Task: estimate the r2SCAN result for Mg2Hf5O12 (space group No. 2).
Answer: bulk elastic modulus 181 GPa

Q: What does derived from diffusion Monte Carlo on cohesion (with LDA's fixed nodes, against r2SCAN+rVV10) give for As2TeSe2 (space group No. 160)?
A: The DMC lowering of the cohesive energy is 0.23 eV atom⁻¹.